Simulation summary

transition-state theory on optB88-vdW//r²SCAN+rVV10 predicts that the reaction O-H* + AlMe2(OiPr) → O-AlMe(OiPr)* + CH4 (AlMe2(OiPr) = isopropoxodimethylaluminium) at a full inhibitor layer of acetic acid (bound by AcOH + OH* → C2H3O2* + H2O; 3.4 per nm²), less one molecule per cell, on a-SiO2 (4.1 OH/nm²) (surface cell area 1.45 nm², p = 10 Pa) (remark: not checked against measurements; one patch of a glass that a learned potential made; the slab has a lower form; with estimated vibrations) has a log10 k_fwd (k_fwd in s⁻¹, adsorbed reactant) at 250 °C of 6.0.

transition-state theory on HSE06-D3(BJ)//r²SCAN+rVV10 gives the reaction N-H* + MoO2Cl2 → N-MoO2Cl* + HCl at a full inhibitor layer of butylamine (bound by BuNH2 → C4H11N*; 1.7 per nm²) on amorphous Si3N4 with 4.3×10¹⁴ cm⁻² NH2 and 4.3×10¹⁴ cm⁻² NH (surface cell area 1.16 nm², p = 10 Pa) (remark: not checked against measurements; an unconfirmed saddle; its edge-sharing tetrahedra may be unusually reactive; one patch of a glass that a learned potential made; the slab has a lower form; with estimated vibrations) a log10 k_fwd (k_fwd in s⁻¹, adsorbed reactant) at 400 °C of 9.1.

transition-state theory on optB88-vdW//r²SCAN+rVV10 gives the reaction Hf(NMe2)4 → Hf(NMe2)3* + NMe2* (Hf(NMe2)4 = tetrakis(dimethylamido)hafnium) at a full inhibitor layer of trimethoxy(propyl)silane (bound by Si(nPr)(OMe)3 → SiC6H15O3* + ½ H2; 1.9 per nm²) on bare Ru(0001) slab (surface cell area 1.57 nm², p = 10 Pa) (remark: not checked against measurements; from a constrained structure, not a true saddle; with estimated vibrations) a log10 k_fwd (k_fwd in s⁻¹, adsorbed reactant) at 250 °C of -16.8.

transition-state theory on HSE06-D3(BJ)//r²SCAN+rVV10 gives the reaction O-[C5H13O2Si]* + Hf(NMe2)4 → O-Hf(NMe2)3* + [C5H13O2Si]NMe2* (Hf(NMe2)4 = tetrakis(dimethylamido)hafnium) at a full inhibitor layer of trimethoxy(propyl)silane (bound by Si(nPr)(OMe)3 + H* → SiC5H13O2* + CH4O; 2.5 per nm²) on a-HfO2 (6.7 OH/nm²) (surface cell area 1.19 nm², p = 10 Pa) (remark: not checked against measurements; from a constrained structure, not a true saddle; one patch of a glass that a learned potential made; with estimated vibrations) a log10 k_fwd (k_fwd in s⁻¹, adsorbed reactant) at 250 °C of -28.7.

transition-state theory on ωB97M-V//r²SCAN+rVV10 gives the reaction O-H* + HfCl4 → O-HfCl3* + HCl at a full inhibitor layer of butylphosphonic acid (bound by BuPO3H2 + OH* → PC4H10O3* + H2O; 4.5 per nm²), less one molecule per cell, on hydroxylated ZrO2(-111) in the monoclinic phase, with 4.5 bridging OH/nm² (surface cell area 1.33 nm², p = 10 Pa) (remark: not checked against measurements; from a constrained structure, not a true saddle; the reference layer relaxed to a lower form; the true top may be higher; with estimated vibrations) a log10 k_fwd (k_fwd in s⁻¹, adsorbed reactant) at 250 °C of 8.2.

transition-state theory on ωB97M-V//r²SCAN+rVV10 gives the reaction Si(nPr)Cl3 → SiC3H7Cl2* + Cl* (Si(nPr)Cl3 = trichloro(propyl)silane) on a-Al2O3 (7.2 OH/nm²) (surface cell area 1.11 nm², p = 10 Pa) (remark: r2SCAN+rVV10 missed its lab check on sticking probabilities; includes a surface proton's move; one patch of a glass that a learned potential made; the slab has a lower form; with estimated vibrations) a log10 k_fwd (k_fwd in s⁻¹, adsorbed reactant) at 250 °C of 7.0.

transition-state theory on rev-vdW-DF2//r²SCAN+rVV10 predicts that the reaction Hf(NMe2)4 → Hf(NMe2)3* + NMe2* (Hf(NMe2)4 = tetrakis(dimethylamido)hafnium) at a full inhibitor layer of 3-hexyne (bound by hexyne → C6H9* + ½ H2; 2.7 per nm²) on bare Cu(111) slab (surface cell area 1.48 nm², p = 10 Pa) (remark: not checked against measurements; an unconfirmed saddle; with estimated vibrations) has a log10 k_fwd (k_fwd in s⁻¹, adsorbed reactant) at 250 °C of -11.7.

transition-state theory on rev-vdW-DF2//r²SCAN+rVV10 gives the reaction [C5H7O2]* + Ru(EtCp)(dmpd) → dmpd* + [C5H7O2]Ru(EtCp)* (Ru(EtCp)(dmpd) = (2,4-dimethylpentadienyl)(ethylcyclopentadienyl)ruthenium) at a full inhibitor layer of acetylacetone (enol) (bound by Hacac → C5H7O2* + ½ H2; 3.4 per nm²) on pristine (100) surface of TiN (surface cell area 1.78 nm², p = 10 Pa) (remark: not checked against measurements; from a constrained structure, not a true saddle; its electronic state is in doubt; with estimated vibrations) a log10 k_fwd (k_fwd in s⁻¹, adsorbed reactant) at 250 °C of -51.1.

transition-state theory on rev-vdW-DF2//r²SCAN+rVV10 gives the reaction HfCl4 → HfCl3* + Cl* at a full inhibitor layer of (dimethylamino)trimethylsilane (bound by SiMe3(NMe2) → SiC3H9* + C2H6N*; 1.3 per nm²) on clean TiSi2(001) with the C54 structure (surface cell area 1.57 nm², p = 10 Pa) (remark: not checked against measurements; from a constrained structure, not a true saddle; the inhibitors move aside, over an unknown barrier; the slab has a lower form; the top may be a constrained point on the way into the layer; with estimated vibrations) a log10 k_fwd (k_fwd in s⁻¹, adsorbed reactant) at 250 °C of 10.7.

transition-state theory on rev-vdW-DF2//r²SCAN+rVV10 gives the reaction MoO2Cl2 → MoO2Cl* + Cl* at a full inhibitor layer of methanethiol (bound by MeSH → CH3S* + ½ H2; 7.8 per nm²) on bare Mo(110) slab (surface cell area 1.54 nm², p = 10 Pa) (remark: not checked against measurements; an inhibitor lifts off the surface, over an unknown barrier; an unconfirmed saddle; includes a rearrangement of the surface; the adsorbed precursor is ionized, so this holds only at about one per cell; the inhibitors move aside, over an unknown barrier; with estimated vibrations) a log10 k_fwd (k_fwd in s⁻¹, adsorbed reactant) at 400 °C of 4.6.

transition-state theory on optB88-vdW//r²SCAN+rVV10 predicts that the reaction Hf(OtBu)4 → Hf(OtBu)3* + OtBu* (Hf(OtBu)4 = tetrakis(tert-butoxo)hafnium) at a full inhibitor layer of (dimethylamino)trimethylsilane (bound by SiMe3(NMe2) → SiC5H14N* + ½ H2; 2.0 per nm²) on bare W(110) slab (surface cell area 1.48 nm², p = 10 Pa) (remark: not checked against measurements; from a constrained structure, not a true saddle; the inhibitors move aside, over an unknown barrier; with estimated vibrations) has a log10 k_fwd (k_fwd in s⁻¹, adsorbed reactant) at 250 °C of -27.0.